Computed values

Task: estimate the LDA + Landauer transport result for cobalt occupying nickel sites at a Σ7 (321)/[-111] symmetrical tilt boundary in NiAl with the CsCl structure (areal solute density 3.26 atoms/nm²) (remark: the same calculation in r2SCAN missed its lab check on pure metals' clean boundaries; what a magnetic solute adds depends strongly on the functional; the functionals differ on the solute's moment; may not be converged; its magnetic state is unsure).
Answer: increase in resistance-area product over the clean boundary 0.196 fΩ m², AR 0.889 fΩ m², mean electron reflection probability 48.3 % and Landauer conductance per unit cross-sectional area 0.5432 ×10¹⁵ S/m²

Task: estimate the r2SCAN + Landauer transport result for Sc at the grain boundary of a Σ3 (110) twist bicrystal of bcc Mo (Mo-site substitution, solute areal density 2.37 nm⁻²) (remark: this method missed its lab check on pure metals' clean boundaries; the solute hardly binds there; the solute's site lies off the boundary plane; the solute changed the boundary's structure; may not be converged).
Answer: increase in resistance-area product over the clean boundary 0.21 fΩ m², AR 0.970 fΩ m², mean electron reflection probability 52.9 % and Landauer conductance per unit cross-sectional area 0.5449 ×10¹⁵ S/m²

Q: What does LAK + Landauer transport give for Ru_Al at the Σ11 (113)[1-10] STGB in L1₂ Al₃Sc (areal solute density 1.81 atoms/nm²) (remark: the same calculation in r2SCAN missed its lab check on pure metals' clean boundaries; the solute hardly binds there; the solute's site lies off the boundary plane; the functionals differ widely on the added resistance; may not be converged)?
A: The increase in resistance-area product over the clean boundary is 0 fΩ m², the AR is 1.77 fΩ m², the mean electron reflection probability is 50.3 % and the Landauer conductance per unit cross-sectional area is 0.2840 ×10¹⁵ S/m².

Task: estimate the LDA + Landauer transport result for Mn at the Si site of the Σ3 (112) symmetric tilt grain boundary about [1-10] in fluorite CoSi₂ (areal solute density 0.96 atoms/nm²) (remark: the same calculation in r2SCAN missed its lab check on pure metals' clean boundaries; what a magnetic solute adds depends strongly on the functional; may not be converged).
Answer: increase in resistance-area product over the clean boundary 0.12 fΩ m², AR 1.70 fΩ m², mean electron reflection probability 58.3 % and Landauer conductance per unit cross-sectional area 0.3419 ×10¹⁵ S/m²

Task: estimate the LAK + Landauer transport result for Sn occupying Ti sites at the (131) twin plane in C54 TiSi₂ (1.37 solute atoms per square nanometre, a-axis shortest, c-axis longest) (remark: the same calculation in r2SCAN missed its lab check on pure metals' clean boundaries; may not be converged).
Answer: increase in resistance-area product over the clean boundary 0.050 fΩ m², AR 1.96 fΩ m², mean electron reflection probability 55.2 % and Landauer conductance per unit cross-sectional area 0.2816 ×10¹⁵ S/m²

Q: What does PBEsol + Landauer transport give for Ta at the Σ = 9 (114)[1-10] symmetric tilt grain boundary in bcc W (W-site substitution, solute areal density 4.69 nm⁻²) (remark: the same calculation in r2SCAN missed its lab check on pure metals' clean boundaries; may not be converged)?
A: The increase in resistance-area product over the clean boundary is -0.1 fΩ m², the AR is 1.13 fΩ m², the mean electron reflection probability is 51.8 % and the Landauer conductance per unit cross-sectional area is 0.4587 ×10¹⁵ S/m².

Task: estimate the PBEsol + spin-orbit coupling + Landauer transport result for the Mo-doped Σ3 (112)[1-10] symmetric tilt grain boundary of fcc Ir (Ir-site substitution, solute areal density 2.76 nm⁻²) (remark: the same calculation in r2SCAN missed its lab check on pure metals' clean boundaries; the solute hardly binds there; the solute's site lies off the boundary plane; may not be converged).
Answer: increase in resistance-area product over the clean boundary 0.085 fΩ m², AR 0.686 fΩ m², mean electron reflection probability 56.6 % and Landauer conductance per unit cross-sectional area 0.8246 ×10¹⁵ S/m²

Q: What does r2SCAN + Landauer transport give for Mn on the Ni site at the (011) twin boundary in MnP-type NiSi (areal solute density 3.01 atoms/nm²) (remark: this method missed its lab check on pure metals' clean boundaries; the functionals differ widely on the added resistance; what a magnetic solute adds depends strongly on the functional; the functionals differ on the solute's moment; may not be converged)?
A: The increase in resistance-area product over the clean boundary is 0.33 fΩ m², the AR is 2.17 fΩ m², the mean electron reflection probability is 55.0 % and the Landauer conductance per unit cross-sectional area is 0.2539 ×10¹⁵ S/m².

Q: What does r2SCAN + Landauer transport give for Ru substituting for Al at the Σ5 (210)[001] symmetric tilt grain boundary in CsCl-type RuAl (2.51 solute atoms per nm²) (remark: this method missed its lab check on pure metals' clean boundaries; the functionals differ on the solute's moment; may not be converged)?
A: The increase in resistance-area product over the clean boundary is 0.3 fΩ m², the AR is 2.10 fΩ m², the mean electron reflection probability is 73.8 % and the Landauer conductance per unit cross-sectional area is 0.3505 ×10¹⁵ S/m².

Q: What does LAK + Landauer transport give for Ta impurity at the (111) Σ7 twist grain boundary in fcc Cu (Cu-site substitution, solute areal density 2.58 nm⁻²) (remark: the same calculation in r2SCAN missed its lab check on pure metals' clean boundaries; the solute changed the boundary's structure; may not be converged)?
A: The increase in resistance-area product over the clean boundary is 0.359 fΩ m², the AR is 0.463 fΩ m², the mean electron reflection probability is 34.1 % and the Landauer conductance per unit cross-sectional area is 0.7347 ×10¹⁵ S/m².

Q: What does r2SCAN + Landauer transport give for F at the (11-24)[1-100] symmetric tilt grain boundary in hcp Ru (substituting for Ru, 3.1 solute atoms per nm²) (remark: this method missed its lab check on pure metals' clean boundaries; may not be converged)?
A: The increase in resistance-area product over the clean boundary is 0.12 fΩ m², the AR is 0.863 fΩ m², the mean electron reflection probability is 60.3 % and the Landauer conductance per unit cross-sectional area is 0.6991 ×10¹⁵ S/m².

Task: estimate the r2SCAN + Landauer transport result for Mg at the Σ19 (331)[1-10] symmetric tilt grain boundary in fcc Al (substituting for Al, 5.75 solute atoms per nm²) (remark: this method missed its lab check on pure metals' clean boundaries; may not be converged).
Answer: increase in resistance-area product over the clean boundary 0.123 fΩ m², AR 0.496 fΩ m², mean electron reflection probability 40.5 % and Landauer conductance per unit cross-sectional area 0.8156 ×10¹⁵ S/m²